First-principles data

crystal & space group & theory & remark & result \\
\hline
Cs$_{4}$AuH$_{2}$Cl & P2/m, No. 10 & r²SCAN+rVV10 & - & mean Bader effective charge Q$_{B}$ of Cs 0.79 e; mean Bader effective charge Q$_{B}$ of Au -0.78 e; mean Bader effective charge Q$_{B}$ of H -0.76 e; mean Bader effective charge Q$_{B}$ of Cl -0.85 e \\
LaCoAl$_{4}$Si$_{2}$ & P4/mmm, No. 123 & r²SCAN & metallic, and in good metals electrons carry most of the heat & Pugh's ratio B/G 1.50; speed of longitudinal sound waves 6.76 km s⁻¹; transverse speed of sound 4.02 km s⁻¹; mean acoustic wave velocity 4.45 km s⁻¹; θ$_{Debye}$ 512 K; minimum phonon thermal conductivity 1.2 W/m·K \\
LaCuZnGe$_{2}$ & I$\bar{4}$m2, No. 119 & r²SCAN & - & plasma energy 3.62 eV; √⟨v_F²⟩ 5.65 ×10⁵ m/s; figure of merit ρ$_{0λ}$ 22.9 ×10⁻¹⁶ Ω m²; minimum plasma energy ħω_p 3.61 eV; maximum plasma frequency 3.63 eV; resistivity × MFP along the best axis 21.2 ×10⁻¹⁶ Ω m² \\
double perovskite Cs$_{2}$KInF$_{6}$ & - & r²SCAN & - & B$_{0}$ 37 GPa \\